With N12, we obtain for the (110) surface of CaIn2SnBi2 [Pmc21] (8.6 Å film) (remark: doubtful: it includes the strain energy of another functional's geometry) a specific surface energy of 0.40 J m-2.

With TASK, we obtain for RhAsP [P2<sub>1</sub>] an average electron effective mass of 1.64 m₀.